Q: What does r²SCAN give for MgCdSn2O6 (space group R3, No. 146)?
A: The total (electronic + ionic) dielectric constant is 12.3.

Q: What does GGA-PBEsol give for Rb3WO3F3 (space group R3) (+1.5% shear strain between [1-100] and [11-20])?
A: The total (electronic + ionic) dielectric constant is 7.8.

Task: estimate the GGA-PBEsol result for Ag2Cu2TiS4 (space group I-42m, No. 121).
Answer: total (electronic + ionic) dielectric constant 9.6

Task: estimate the GGA-PBEsol result for rhombohedral potassium niobium oxide (space group R3m, No. 160) (under uniaxial strain of -0.75% in the [1-100] direction).
Answer: total (electronic + ionic) dielectric constant 175.5
Experiment gives unstrained KNbO3 (Amm2) a static permittivity of 700 (293 K, approximate value).

Q: What does GGA-PBEsol give for YScAl2N4 (space group C2/m, No. 12)?
A: The total (electronic + ionic) dielectric constant is 36.3.

Q: What does GGA-PBEsol give for K2LuGaO4 (space group P2/m, No. 10)?
A: The total (electronic + ionic) dielectric constant is 19.4.

Q: What does r²SCAN give for CsLuScF7 (space group Amm2, No. 38)?
A: The total (electronic + ionic) dielectric constant is 8.5.

Task: estimate the r²SCAN result for K2LaYTe4 (space group P2/m, No. 10).
Answer: total (electronic + ionic) dielectric constant 12.0